Within DFT-PBEsol, the (001) surface of FeGeO3 clinopyroxene [C2/c] (10.0 Å film) is found to have a work function of 5.05 eV.
The (100) surface of CoPd3 [I4/mmm] (7.6 Å film) was studied in hybrid DFT (HSE06), where its work function equals 4.72 eV.
The (110) surface of ZrNi2Sn [Fm-3m] (4.4 Å film) was studied in BEEF-vdW, where its work function equals 4.27 eV.
Within hybrid DFT (HSE06), a (110)-oriented cubic MgPtAgGa surface [F-43m, No. 216] (6.7 Å film) is found to have a work function of 4.32 eV.
A (001) film of MoCoNi$_2$ (about 8 Å thick ({0001} on the underlying hexagonal axes), with Ag for the outermost Co) was studied in BEEF-vdW, where its work function equals 4.93 eV.
Within DFT (r2SCAN), a (100) film of Zr$_4$N$_5$ (about 11 Å thick, with C for the outermost N) is found to have a work function of 2.89 eV.
Within HISS, a (010) film of Ag5Sn (about 9 Å thick ({110} on the underlying cubic axes)) (remark: doubtful) is found to have a work function of 3.76 eV.
a (110)-oriented rock-salt gallium monotelluride surface [Fm-3m, No. 225] (6.1 Å film) was studied in DFT (LDA), where its work function equals 4.91 eV.
The (110) surface of Sc2ZrCo3 [P4/mmm] (8.8 Å film) was studied in DFT (r2SCAN), where its work function equals 4.08 eV.
Within r2SCAN+SOC, a (100)-oriented B11 TiAu surface [P4/nmm, No. 129] (6.6 Å film) is found to have a work function of 3.79 eV.
Within HSEsol, a (111)-oriented cubic Mg$_6$In$_2$N surface [Fm-3m, No. 225] (20.4 Å film) is found to have a work function of 3.95 eV.
The (010) surface of Ca2Ir2InSn3 [Cm] (10.8 Å film) was studied in SOGGA, where its work function equals 4.00 eV.
The (110) surface of AgSbTe2 [Fd-3m] (12.0 Å film) was studied in DFT-PBEsol (remark: doubtful), where its work function equals 4.28 eV.
The (100) surface of ScZrTiAl [P4/nmm] (6.2 Å film) was studied in r2SCAN+SOC, where its work function equals 3.58 eV.
a (001)-oriented monoclinic MgGaAs surface [C2, No. 5] (7.5 Å film) was studied in rVV10, where its work function equals 3.42 eV.
a (110)-oriented tetragonal Ag$_4$Cu surface [P4/mmm, No. 123] (8.1 Å film) was studied in DFT (LDA), where its work function equals 4.77 eV.